Calculated properties

According to HSE06 ΔSCF on r2SCAN+rVV10 geometries, a C atom (bonded to 3 H and Ga, and to Hf of the surface) of intact adsorbed GaMe3 on a-HfO2 (6.7 F/nm²) (coverage 0.84 per nm²) (remark: not checked against measurements; one small patch, and a learned potential made the glass; the surface is metastable, as it has a lower form) has a core-level C 1s binding-energy shift (relative to C bonded to 3 H and Ga in gaseous GaMe3) of -0.16 eV.
According to PBEsol ΔSCF on r2SCAN+rVV10 geometries, a C atom (bonded to 3 H and Pt; C-Pt 2.06 Å; one of 2 alike) of intact adsorbed Pt(MeCp)Me3 on bare (110) face of GaAs (coverage 0.74 per nm²) (remark: not checked against measurements; partly dissociated, with a bond stretched by over 18%; a charge-transfer final state, so the main line may lie higher) has a core-level C 1s binding-energy shift (relative to C bonded to 3 H and Pt in gaseous Pt(MeCp)Me3) of -0.92 eV.
At the HSE06 ΔSCF on r2SCAN+rVV10 geometries level, a C atom (in C11H20O2; bonded to H and 2 C) of reacted 2,2,6,6-tetramethyl-3,5-heptanedione (enol) (inserted into a surface Si-N bond) on non-crystalline Si3N4 functionalized with NH2 at 4.3 groups/nm² and NH at 4.3 groups/nm² (coverage 0.43 per nm²) (remark: not checked against measurements; one small patch, and a learned potential made the glass; the surface is metastable, as it has a lower form; other products may be lower) shows a core-level C 1s binding-energy shift (relative to C bonded to H and 2 C in gaseous Hthd) of -1.71 eV.
At the r2SCAN ΔSCF on r2SCAN+rVV10 geometries level, a C atom (bonded to 3 F and C; one of 2 alike) of intact adsorbed hexafluoroacetylacetone (enol) on TiN(111), with a full layer of O in the places of the next N, and H on one O in three (coverage 1.08 per nm²) (remark: not checked against measurements; an idealized termination; a bond of the surface opens) shows a core-level C 1s binding-energy shift (relative to C bonded to 3 F and C in gaseous Hhfac, a mean over 2 such atoms, after adding the adsorbate-free surface's work function) of -3.51 eV, an initial-state part of the C 1s shift (relative to C bonded to 3 F and C in gaseous Hhfac, a mean over 2 such atoms, after adding the adsorbate-free surface's work function) of -1.85 eV and a final-state (screening) part of the C 1s shift (relative to C bonded to 3 F and C in gaseous Hhfac, a mean over 2 such atoms, after adding the adsorbate-free surface's work function) of -1.66 eV.
According to r2SCAN ΔSCF on r2SCAN+rVV10 geometries, a C atom (in C12H10Co2O6; bonded to O, C and 2 Co) of reacted dicobalt hexacarbonyl tert-butylacetylene (rearranged) on O(2×1)/Mo(110) with threefold-hollow adsorption at θ_O = 0.5 (coverage 0.55 per nm²) (remark: not checked against measurements; other products may be lower) has a core-level C 1s binding-energy shift (relative to C bonded to O and Co in gaseous CCTBA, a mean over 6 such atoms, after adding the adsorbate-free surface's work function) of -2.84 eV, an initial-state part of the C 1s shift (relative to C bonded to O and Co in gaseous CCTBA, a mean over 6 such atoms, after adding the adsorbate-free surface's work function) of 0.03 eV and a final-state (screening) part of the C 1s shift (relative to C bonded to O and Co in gaseous CCTBA, a mean over 6 such atoms, after adding the adsorbate-free surface's work function) of -2.87 eV.
At the HSE06 ΔSCF on r2SCAN+rVV10 geometries level, a C atom (in C3H8N; bonded to 2 H, C and N) of the adsorbed product of the step Hf(NEtMe)4 → Hf(NEtMe)3* + NEtMe* on clean (0001) surface of α-quartz SiO2, reconstructed into siloxane bridges (coverage 0.70 per nm²) (remark: not checked against measurements; the product may have lower forms) shows a core-level C 1s binding-energy shift (relative to C bonded to 2 H, N and C in gaseous Hf(NEtMe)4) of 0.85 eV.
At the PBEsol ΔSCF on r2SCAN+rVV10 geometries level, a C atom (in C9H17N2Zr; bonded to H, 2 C and Zr; one of 5 alike) of the adsorbed product of the step Ge-H* + ZrCp(NMe2)3 → Ge-Zr(C5H5)(NMe2)2* + HNMe2 on H-covered Ge(100)-p(2×1) with all dimers doubly occupied (one H per dimer Ge) (coverage 0.78 per nm²) (remark: not checked against measurements; the product may have lower forms) shows a core-level C 1s binding-energy shift (relative to C bonded to H, 2 C and Zr in gaseous ZrCp(NMe2)3) of -0.23 eV.
At the r2SCAN ΔSCF on HSE06 geometries level, a C atom (bonded to 1 H at 1.09 Å and 3 Si at 1.85 to 1.86 Å; bonded to the added H; 3.9 Å into the 4H-SiC from the interface at the Si face (0001) of 4H-SiC) at a Si vacancy with added 2 H (charge -1; spin moment 1 μB; 3.4 Å into the 4H-SiC from the interface at the Si face (0001) of 4H-SiC) in a stack of SiO2/4H-SiC structure with polar interfaces (remark: atoms' shifts narrowly missed their lab check; one small model of the interface; the mean of any spin-split line) shows a core-level C 1s binding-energy shift (relative to the mean line inside the 4H-SiC without the defect) of -0.51 eV.
At the PBEsol ΔSCF on r2SCAN+rVV10 geometries level, a C atom (in CO; bonded to O, and to Co of the surface; one of 2 alike) of the adsorbed product of the step Co(C5H5)(CO)* → Co(C5H5)* + CO* (earlier: CoCp(CO)2 dissociates at its bond to CO) on bare Co(0001) slab (coverage 1.19 per nm²) (remark: not checked against measurements; the product may have lower forms) shows a core-level C 1s binding-energy shift (relative to C bonded to O and Co in gaseous CoCp(CO)2, after adding the adsorbate-free surface's work function) of -1.95 eV.
At the HSE06 ΔSCF on r2SCAN geometries level, antisite Si on the C sublattice paired with antisite Si on the C sublattice in 4H-SiC (P6_3mc, No. 186) (4H polytype, charge +2, on the C site with 4 Si at 1.88 to 1.90 Å, atom: C with 4 Si at 1.89 to 1.92 Å, 3.3 Å from the defect) (remark: such values missed their lab check) shows a core-level C 1s binding-energy shift (relative to the same site in the perfect crystal) of 1.01 eV and a core-level C 1s binding-energy shift (relative to the mean over C's sites in the perfect crystal) of 0.98 eV.
According to RPBE ΔSCF on r2SCAN+rVV10 geometries, a C atom (in C8H21HfO4; bonded to 3 H and C; C-C 1.51 Å) of reacted Hf(OEt)4 (turned into C8H21HfO4 (with H from the slab, on Ru)) on Ru(0001), with a full layer of H in fcc hollows (coverage 0.63 per nm²) (remark: not checked against measurements; other products may be lower; the hole is probably overscreened in this small cell) has a core-level C 1s binding-energy shift (relative to C bonded to 3 H and C in gaseous Hf(OEt)4, after adding the adsorbate-free surface's work function) of -0.01 eV.
According to HSE06 ΔSCF on r2SCAN+rVV10 geometries, a C atom (bonded to 3 H and N; one of 4 alike) of intact adsorbed Zr(NEtMe)4 on bare monoclinic ZrO2(-111) (coverage 0.75 per nm²) (remark: not checked against measurements) has a core-level C 1s binding-energy shift (relative to C bonded to 3 H and N in gaseous Zr(NEtMe)4, a mean over 4 such atoms) of -0.69 eV.
According to HSE06 ΔSCF on r2SCAN+rVV10 geometries, a C atom (bonded to 3 H and C; one of 6 alike) of intact adsorbed Al(iBu)3 on hydroxylated α-Al2O3(0001) surface with 15.3 bridging OH groups per nm² (coverage 0.73 per nm²) (remark: not checked against measurements) has a core-level C 1s binding-energy shift (relative to C bonded to 3 H and C in gaseous Al(iBu)3, a mean over 6 such atoms) of -1.60 eV.
At the r2SCAN ΔSCF on r2SCAN+rVV10 geometries level, a C atom (in CF; bonded to F, and to 4 W of the surface) of reacted CF2 (split into CF (on W) and F (on W)) on bare W(110) slab (coverage 0.88 per nm²) (remark: not checked against measurements; other products may be lower) shows a core-level C 1s binding-energy shift (relative to C bonded to 2 F in gaseous CF2, after adding the adsorbate-free surface's work function) of -8.76 eV, an initial-state part of the C 1s shift (relative to C bonded to 2 F in gaseous CF2, after adding the adsorbate-free surface's work function) of -2.73 eV and a final-state (screening) part of the C 1s shift (relative to C bonded to 2 F in gaseous CF2, after adding the adsorbate-free surface's work function) of -6.03 eV.
According to RPBE ΔSCF on r2SCAN+rVV10 geometries, a C atom (in C9H15Pt; bonded to H, 2 C and Pt; one of 2 alike) of the adsorbed product of the step Pt(MeCp)Me3 → C9H15Pt* + H* (Pt(MeCp)Me3 dissociates at a C-H bond of the ring's methyl) on bare Pt(111) (coverage 0.94 per nm²) (remark: not checked against measurements; the program warned about the relaxation's electronic state; the product may have lower forms) has a core-level C 1s binding-energy shift (relative to C bonded to H, 2 C and Pt in gaseous Pt(MeCp)Me3, which has several such atoms, after adding the adsorbate-free surface's work function) of 0.00 eV.
At the PBEsol ΔSCF on r2SCAN+rVV10 geometries level, a C atom (bonded to H and 2 C; one of 5 alike) of intact adsorbed aniline on hydroxylated anatase TiO2(001), with 4.7 terminal OH per nm² (coverage 0.78 per nm²) (remark: not checked against measurements; the real surface's full reconstruction is left out) shows a core-level C 1s binding-energy shift (relative to C bonded to H and 2 C in gaseous aniline, a mean over 5 such atoms) of -0.06 eV.
According to RPBE ΔSCF on r2SCAN+rVV10 geometries, a C atom (bonded to H and 2 C; one of 5 alike) of intact adsorbed aniline on clean (001) face of TiSi2 in the C54 structure (coverage 0.64 per nm²) (remark: not checked against measurements; the thin slab distorts; the surface is metastable, as it has a lower form; a bond of the surface opens) has a core-level C 1s binding-energy shift (relative to C bonded to H and 2 C in gaseous aniline, a mean over 5 such atoms, after adding the adsorbate-free surface's work function) of -1.49 eV.
At the HSE06 ΔSCF on r2SCAN+rVV10 geometries level, a C atom (bonded to H, 2 C and Hf) of intact adsorbed HfCp(NMe2)3 on bare (010)-oriented β-Ga2O3 surface (coverage 0.73 per nm²) (remark: not checked against measurements; the surface is metastable, as it has a lower form; partly dissociated, with a bond stretched by over 18%; a bond of the surface opens) shows a core-level C 1s binding-energy shift (relative to C bonded to H, 2 C and Hf in gaseous HfCp(NMe2)3) of -0.65 eV.
According to PBEsol ΔSCF on r2SCAN+rVV10 geometries, a C atom (in C6H14NSi; bonded to H, N and 2 C; one of 2 alike) of reacted SiH3(NiPr2) (split into C6H14NSi (on Pd) and 3 × H (on Pd)) on bare Pd(111) (coverage 0.95 per nm²) (remark: not checked against measurements; other products may be lower; the hole is probably overscreened in this small cell; a charge-transfer final state, so the main line may lie higher) has a core-level C 1s binding-energy shift (relative to C bonded to H, N and 2 C in gaseous SiH3(NiPr2), after adding the adsorbate-free surface's work function) of -0.21 eV.
At the PBEsol ΔSCF on r2SCAN+rVV10 geometries level, a C atom (bonded to 3 F and C; C-F 1.33 to 1.37 Å, C-C 1.53 Å) of intact adsorbed hexafluoroacetylacetone (enol) on bare (100) face of MgO (coverage 0.71 per nm²) (remark: not checked against measurements; at best metastable, as a reacted form is lower; a bond of the surface opens; less sure, as electrons probably drifted into a level that the hole pulls down) shows a core-level C 1s binding-energy shift (relative to C bonded to 3 F and C in gaseous Hhfac, 1.34, 1.34, 1.34 and 1.52 Å from its heavy neighbours) of -2.54 eV.
According to r2SCAN ΔSCF on r2SCAN+rVV10 geometries, a C atom (in C2H6N; bonded to 3 H and N; C-N 1.42 Å) of reacted HfCp(NMe2)3 (split into C9H17HfN2 (on Al and N) and C2H6N (on Al)) on bare (10-10) face of AlN (coverage 0.59 per nm²) (remark: not checked against measurements; other products may be lower) has a core-level C 1s binding-energy shift (relative to C bonded to 3 H and N in gaseous HfCp(NMe2)3) of -0.29 eV, an initial-state part of the C 1s shift (relative to C bonded to 3 H and N in gaseous HfCp(NMe2)3) of 1.06 eV and a final-state (screening) part of the C 1s shift (relative to C bonded to 3 H and N in gaseous HfCp(NMe2)3) of -1.35 eV.